{"compound": "Zr3S2Te2Se2", "space_group": "P1", "system": "P1 order with 60% unlike pairs", "method": "rev-vdW-DF2", "formation energy per atom [eV atom⁻¹]": -1.31}
{"compound": "HfIr8Mg3", "space_group": "P3m1", "method": "rev-vdW-DF2", "near-Fermi-level density of states (DOS, window half-width ≈ 0.4 eV) [states/eV per atom]": 0.634}